Crystal, Symmetry, Case, Functional, Remark, Result, experiment
Bi3SbSeTe5, Cm, "neutral Bi vacancy (site 1 of 3), 30-site supercell", r²SCAN+D3(BJ), doubtful, calculated widest band gap in the vicinity of the Fermi level 0.296 eV, -
V4HfTiO10 (vanadium hafnium titanium oxide), Amm2, "neutral O vacancy (next to 2 Ti and 2 V), 48-site supercell", B1WC, -, calculated widest band gap in the vicinity of the Fermi level 1.586 eV; calculated electronic gap between occupied and empty levels 1.586 eV; net μ_spin per cell 24 μB; largest local spin magnetic moment μ_spin 1.848 μB, -
Ga2AlAs2Sb, Pm, "neutral As vacancy (site 2 of 4), 24-site supercell", HSE06, -, calculated widest band gap in the vicinity of the Fermi level 0.225 eV; calculated electronic gap between occupied and empty levels 0.000 eV, -
B7P4AsSb2, Cm, -, HSE06, -, calculated widest band gap in the vicinity of the Fermi level 1.354 eV; calculated electronic gap between occupied and empty levels 1.354 eV, -
aluminum niobate, C2/c, "neutral Nb on the Al site, 24-site supercell", r²SCAN, doubtful, calculated widest band gap in the vicinity of the Fermi level 2.224 eV, -
CdHg2S3 (cadmium mercury sulfide), Cmc21, "Cu on the Hg site, 1 of 12 replaced", HSE06, -, calculated widest band gap in the vicinity of the Fermi level 0.387 eV; calculated electronic gap between occupied and empty levels 0.352 eV; largest local spin magnetic moment μ_spin 0.506 μB, -
Ba2CaS3, P-3m1, "La substituting for Ba, 12.5% La", HSE06, -, calculated widest band gap in the vicinity of the Fermi level 2.805 eV; calculated electronic gap between occupied and empty levels 0.000 eV, -
BeLa3CrS7 (beryllium lanthanum chromium sulfide), P63, "neutral S vacancy (site 2 of 3), 24-site supercell", r²SCAN+rVV10, not the ground state, calculated widest band gap in the vicinity of the Fermi level 0.504 eV; calculated electronic gap between occupied and empty levels 0.504 eV, -
Li2InGaSe4 (lithium indium gallium selenide), I-4, "Pb on the Ga site, 1 of 5 replaced", HSE06, -, calculated widest band gap in the vicinity of the Fermi level 1.098 eV; calculated electronic gap between occupied and empty levels 0.739 eV; net μ_spin per cell 1 μB; largest local spin magnetic moment μ_spin 0.148 μB, -
Cd5ZnSe5Te, P3, "neutral Te-on-Cd antisite (site 3 of 3), 36-atom cell", HSE06, -, calculated widest band gap in the vicinity of the Fermi level 1.263 eV; calculated electronic gap between occupied and empty levels 1.263 eV, -
SrAu2SiSe4, I222, -, HSE06, -, calculated widest band gap in the vicinity of the Fermi level 1.844 eV; calculated electronic gap between occupied and empty levels 1.844 eV, -
BaHf2O5 (barium hafnium oxide), C2/m, "Pb on the Ba site (12-fold site), 1 of 6 replaced", DD-r²SCANH, -, calculated widest band gap in the vicinity of the Fermi level 6.324 eV; calculated electronic gap between occupied and empty levels 6.324 eV, -
Ba3NiO4 (barium nickel oxide), R-3c, "Cd on the Ni site, 1 of 4 replaced", DD-RSH-CAM, -, calculated widest band gap in the vicinity of the Fermi level 4.133 eV; calculated electronic gap between occupied and empty levels 4.133 eV; net μ_spin per cell 6 μB; largest local spin magnetic moment μ_spin 1.774 μB, -
KAg3CdC6N6, P312, "neutral interstitial Cd, 34-site supercell", HSE06, -, calculated widest band gap in the vicinity of the Fermi level 1.887 eV; calculated electronic gap between occupied and empty levels 1.452 eV, -
SrCu2O2 (strontium copper oxide), I41/amd, "Rb on the Sr site, 1 of 6 replaced", PBEsol, -, calculated widest band gap in the vicinity of the Fermi level 1.807 eV; calculated electronic gap between occupied and empty levels 0.000 eV, "undoped SrCu2O2 (tetragonal, I41/amd): optical gap = 3.3 eV (direct, approximate)"
Pb4SnS4Se, C2/m, -, SCAN+rVV10, -, calculated widest band gap in the vicinity of the Fermi level 0.361 eV; calculated electronic gap between occupied and empty levels 0.361 eV, -